{"formula": "AcSnH", "sg": "Cmcm, No. 63", "xc": "DFT (r2SCAN)", "interband ε2 (3 eV)": 16, "interband ε2 (5 eV)": 6.1}
{"formula": "YRh2Sb2", "sg": "P4/nmm, No. 129", "xc": "DFT (r2SCAN)", "interband ε2 (0.5 eV)": 51, "interband ε2 (0.75 eV)": 27, "interband ε2 (1 eV)": 25, "interband ε2 (1.25 eV)": 24, "interband ε2 (1.5 eV)": 18, "interband ε2 (2 eV)": 12}